{"formula": "fluorite-type ZrH₂", "xc": "DFT-PBE", "total magnetic moment per atom [μB per atom]": 0.0}
{"formula": "VSe", "sg": "P6₃/mmc", "xc": "hybrid DFT (HSE06)", "total magnetic moment per atom [μB per atom]": 0.0}
{"formula": "SnPdDy", "sg": "Pnma", "xc": "DFT-PBE", "remark": "4f moments left out", "total magnetic moment per atom [μB per atom]": 0.0}
{"formula": "VCo₃Li₂O₈", "sg": "R3̄m", "xc": "r²SCAN+U", "total magnetic moment per atom [μB per atom]": 0.0}